DFT results

- Hf6NS (P-31c), neutral vacancy on the sulfur sublattice, 32-atom supercell: DFT-r2SCAN average outward displacement of the defect's nearest neighbors -0.139 Å, maximum atomic displacement in the host lattice 0.184 Å
- LaScTl2Se4 (lanthanum scandium thallium selenide) (P2/m), neutral vacancy on the scandium sublattice, 32-atom supercell: DFT-r2SCAN (remark: doubtful: the cell, or its vacuum, may be too small for this result) average outward displacement of the defect's nearest neighbors 0.499 Å, maximum atomic displacement in the host lattice 0.872 Å
- ZrTi2VN4 (zirconium titanium vanadium nitride) (F222), neutral vacancy on the zirconium sublattice, 32-atom supercell: DFT-r2SCAN average outward displacement of the defect's nearest neighbors 0.011 Å, maximum atomic displacement in the host lattice 0.203 Å
- Ba2PtSi (barium platinum silicide) (R3m), neutral platinum-on-silicon antisite, 28-atom supercell: DFT-r2SCAN average outward displacement of the defect's nearest neighbors 0.250 Å, maximum atomic displacement in the host lattice 0.250 Å
- Ni2Mo3O8 (nickel molybdenum oxide) (P63mc), neutral vacancy on the oxygen sublattice (next to 3 Mo), 26-atom supercell: DFT-HSE06 average outward displacement of the defect's nearest neighbors -0.015 Å, maximum atomic displacement in the host lattice 0.063 Å
- Pt5Zn6 intermetallic (Immm), neutral platinum-on-zinc antisite (12-fold site), 33-atom supercell: DFT-r2SCAN average outward displacement of the defect's nearest neighbors 0.011 Å, maximum atomic displacement in the host lattice 0.176 Å
- RuCeSiH (P4/nmm), neutral vacancy on the cerium sublattice, 32-atom supercell: DFT-PBEsol average outward displacement of the defect's nearest neighbors 0.224 Å, maximum atomic displacement in the host lattice 0.227 Å
- Pd3NiSi4 (Pm), neutral Si vacancy (site 3 of 4), 32-atom cell: DFT-r2SCAN average outward displacement of the defect's nearest neighbors -0.006 Å, maximum atomic displacement in the host lattice 0.134 Å
- TiZr3SeTe7 (P3m1), neutral vacancy on the tellurium sublattice (site 4 of 7), 36-atom supercell: r2SCAN+D3(BJ) average outward displacement of the defect's nearest neighbors 0.287 Å, maximum atomic displacement in the host lattice 0.317 Å
- Mg2HfPd9 intermetallic (P4/mmm), neutral vacancy on the palladium sublattice (site 2 of 4), 48-atom supercell: DFT-r2SCAN average outward displacement of the defect's nearest neighbors -0.038 Å, maximum atomic displacement in the host lattice 0.059 Å
- HfZr2TiO8 (hafnium zirconium titanium oxide) (C2/m), neutral hafnium-on-zirconium antisite, 36-atom supercell: DFT-HSE06 average outward displacement of the defect's nearest neighbors -0.007 Å, maximum atomic displacement in the host lattice 0.011 Å
- Zn7S5SeTe (R3m), neutral vacancy on the zinc sublattice (site 1 of 7), 42-atom supercell: DFT-r2SCAN average outward displacement of the defect's nearest neighbors 0.011 Å, maximum atomic displacement in the host lattice 0.275 Å
- Rh4Co intermetallic (I4/m), neutral vacancy on the cobalt sublattice, 30-atom supercell: DFT-PBEsol average outward displacement of the defect's nearest neighbors -0.014 Å, maximum atomic displacement in the host lattice 0.032 Å
- TiTaW2 intermetallic (F-43m), neutral vacancy on the tungsten sublattice (next to 4 Ti and 4 W), 32-atom supercell: DFT-r2SCAN average outward displacement of the defect's nearest neighbors -0.087 Å, maximum atomic displacement in the host lattice 0.201 Å
- NbNiSn intermetallic (F-43m), neutral vacancy on the nickel sublattice, 24-atom supercell: DFT-r2SCAN average outward displacement of the defect's nearest neighbors -0.165 Å, maximum atomic displacement in the host lattice 0.448 Å
- La8Bi4SbTe3 (R-3m), neutral Bi vacancy (site 2 of 2), 32-atom cell: DFT-r2SCAN average outward displacement of the defect's nearest neighbors -0.009 Å, maximum atomic displacement in the host lattice 0.066 Å
- AgCuTl2Cl6 (I4/mmm), neutral Tl-on-Cl antisite (site 1 of 2), 30-atom cell: DFT-r2SCAN average outward displacement of the defect's nearest neighbors 0.288 Å, maximum atomic displacement in the host lattice 0.387 Å
- Y2Ir3Rh intermetallic (R-3m), neutral vacancy on the iridium sublattice, 24-atom supercell: DFT-r2SCAN average outward displacement of the defect's nearest neighbors 0.011 Å, maximum atomic displacement in the host lattice 0.057 Å
- Ta2RuFe3 intermetallic (P63/mmc), neutral ruthenium-on-iron antisite, 36-atom supercell: DFT-r2SCAN average outward displacement of the defect's nearest neighbors 0.025 Å, maximum atomic displacement in the host lattice 0.070 Å
- MgCdHgS3 (magnesium cadmium mercury sulfide) (Cm), neutral vacancy on the mercury sublattice (site 2 of 2), 24-atom supercell: DFT-r2SCAN average outward displacement of the defect's nearest neighbors 0.009 Å, maximum atomic displacement in the host lattice 0.267 Å
- TaNb2MoS8 (tantalum niobium molybdenum sulfide) (Pmm2), neutral vacancy on the sulfur sublattice (site 3 of 4), 24-atom supercell: r2SCAN+D3(BJ) average outward displacement of the defect's nearest neighbors 0.123 Å, maximum atomic displacement in the host lattice 0.365 Å
- La2Y2Sn2O (lanthanum yttrium tin oxide) (I4/mmm), neutral tin-on-yttrium antisite, 35-atom supercell: DFT-r2SCAN average outward displacement of the defect's nearest neighbors 0.194 Å, maximum atomic displacement in the host lattice 0.194 Å
- MgCu2Zn4 intermetallic (I4/mmm), neutral vacancy on the zinc sublattice, 28-atom supercell: DFT-r2SCAN average outward displacement of the defect's nearest neighbors -0.146 Å, maximum atomic displacement in the host lattice 1.674 Å
- GaIn5P3As3 (Cm), neutral vacancy on the arsenic sublattice (site 2 of 3), 36-atom supercell: DFT-r2SCAN average outward displacement of the defect's nearest neighbors -0.221 Å, maximum atomic displacement in the host lattice 0.618 Å